r2SCAN+D3(BJ) run on Nb2Se3Te (space group P-6m2), As substituting for Te, 1 in 6 finished: substitution energy = 0.6 eV
BLYP run on MgMnIn4Se8 (space group R3m), Bi substituting for Se (next to 3 In and 1 Mg), 1 in 16 (remark: not the ground state; doubtful: it includes the strain energy of another functional's geometry) finished: substitution energy = 2.0 eV
r2SCAN+D4+SOC run on monoclinic InGa2P3 (space group Pm, no. 6), arsenic at the phosphorus position (AsP) (site 6 of 6), substituted fraction x = 1/12 finished: substitution energy = 0.2 eV
HSE06 run on rhombohedral Cu3VS3Se (space group R3m, no. 160), bromine at the sulfur position (Br(S)), substituted fraction x = 1/12 (remark: doubtful: it includes the strain energy of another functional's geometry) finished: substitution energy = 0.4 eV
PBEsol run on Hf3SnSe6Te2, arsenic at the tellurium position (AsTe) (next to 3 Hf) in a sheet, substituted fraction x = 1/6 finished: substitution energy = 1.1 eV
r2SCAN run on MgTi3N (space group R-3m), Zr substituting for Ti, 1 in 21 finished: substitution energy = 0.2 eV
PBEsol run on hexagonal Zr3NbC2N2 (space group P-6m2, no. 187), antimony at the niobium position (SbNb), substituted fraction x = 1/4 finished: substitution energy = 6.6 eV
r2SCAN+D3(BJ) run on trigonal BaCu2SnS4 (space group P3121, no. 152), bromine at the sulfur position (BrS) (site 1 of 2), substituted fraction x = 1/12 finished: substitution energy = 0.5 eV
PET-OMat-S (machine-learned potential) run on pyrite-type RuO2, selenium at the ruthenium position (SeRu), substituted fraction x = 1/8 finished: substitution energy = 2.5 eV
PBEsol run on orthorhombic LaTiO3 (space group Pnma), Sc substituting for La, 1 in 8 finished: substitution energy = 1.4 eV
r2SCAN run on orthorhombic Ti3ZnN (space group Cmcm, no. 63), phosphorus at the nitrogen position (PN), substituted fraction x = 1/6 finished: substitution energy = 2.7 eV
LDA run on tetragonal Ca4MgAg (space group P4/mmm, no. 123), cadmium at the silver position (CdAg), substituted fraction x = 1/4 (remark: doubtful: it includes the strain energy of another functional's geometry) finished: substitution energy = -0.1 eV
vdW-DF2 run on α-GeTe (space group R3m), Be substituting for Ge, 1 in 16 (remark: doubtful: it includes the strain energy of another functional's geometry) finished: substitution energy = -0.1 eV
rev-vdW-DF2 run on Ti4GaC2S (space group P-6m2), Zn substituting for Ga, 1 in 4 (remark: doubtful: it includes the strain energy of another functional's geometry) finished: substitution energy = 0.9 eV
PBEsol run on trigonal Mg2SiO4 (space group P-3m1, no. 164), cobalt at the silicon position (CoSi), substituted fraction x = 1/6 finished: substitution energy = 7.3 eV
PBEsol run on Y2PtAl6Ge4 (space group R-3m), As substituting for Ge (7-fold site), 1 in 16 (remark: doubtful) finished: substitution energy = -0.3 eV
MACE-MPA-0 (machine-learned potential) run on orthorhombic Mg2LaPt (space group Cmcm, no. 63), lithium at the magnesium position (LiMg), substituted fraction x = 1/12 finished: substitution energy = 0.3 eV
MACE-MPA-0 (machine-learned potential) run on monoclinic CdHg2STe2 (space group Cm, no. 8), lithium at the cadmium position (LiCd), substituted fraction x = 1/6 finished: substitution energy = -0.8 eV
r2SCAN+rVV10+SOC run on trigonal Ta5VCN5 (space group P3m1, no. 156), tin at the vanadium position (Sn(V)), substituted fraction x = 1/4 (remark: doubtful: it includes the strain energy of another functional's geometry) finished: substitution energy = 5.5 eV
PBEsol run on orthorhombic PtIn5 (space group Fmmm, no. 69), zinc at the indium position (ZnIn) (site 2 of 3), substituted fraction x = 1/20 finished: substitution energy = 0.2 eV
r2SCAN run on monoclinic La2AgP2O (space group C2/m, no. 12), cadmium at the silver position (CdAg), substituted fraction x = 1/6 finished: substitution energy = 0.5 eV
r2SCAN run on rhombohedral Ca4Zn3Sn (space group R-3m, no. 166), indium at the zinc position (InZn) (8-fold site), substituted fraction x = 1/12 finished: substitution energy = -0.9 eV
PBEsol run on enargite-type Cu3PSe4, cadmium at the copper position (CdCu) (site 1 of 2), substituted fraction x = 1/12 finished: substitution energy = 0.1 eV
LDA run on Sc2Pd (space group Fd-3m), Ag substituting for Pd, 1 in 8 (remark: doubtful: it includes the strain energy of another functional's geometry) finished: substitution energy = 1.4 eV
AM05 run on tetragonal SnS2 (space group I41/amd, no. 141), ruthenium at the tin position (RuSn), substituted fraction x = 1/8 (remark: doubtful: it includes the strain energy of another functional's geometry) finished: substitution energy = 0.9 eV
WC run on bridgmanite (MgSiO3) (space group Pnma, no. 62), platinum at the magnesium position (PtMg), substituted fraction x = 1/8 (remark: doubtful: it includes the strain energy of another functional's geometry) finished: substitution energy = 9.1 eV
HSE06 run on trigonal In5AlN5As (space group P3m1, no. 156), zinc at the aluminum position (ZnAl), substituted fraction x = 1/4 (remark: doubtful: it includes the strain energy of another functional's geometry) finished: substitution energy = 1.7 eV
BEEF-vdW run on orthorhombic Hf2PdSi2 (space group Immm, no. 71), arsenic at the silicon position (AsSi), substituted fraction x = 1/16 finished: substitution energy = 0.3 eV
r2SCAN+SOC run on tetragonal BaMg6Al2 (space group P4/mmm, no. 123), cadmium at the magnesium position (CdMg) (12-fold site), substituted fraction x = 1/48 (remark: doubtful: it includes the strain energy of another functional's geometry) finished: substitution energy = -0.4 eV
PBEsol run on rhombohedral BaAu2In (space group R-3m, no. 166), lanthanum at the barium position (LaBa), substituted fraction x = 1/8 finished: substitution energy = 0.1 eV
rev-vdW-DF2 run on A15 Nb3Pt (space group Pm-3n, no. 223), molybdenum at the platinum position (MoPt), substituted fraction x = 1/8 (remark: doubtful: it includes the strain energy of another functional's geometry) finished: substitution energy = 1.2 eV
MACE-MPA-0 (machine-learned potential) run on monoclinic AsTe2 (space group C2/m, no. 12), bromine at the tellurium position (BrTe) (3-fold site), substituted fraction x = 1/24 finished: substitution energy = -0.6 eV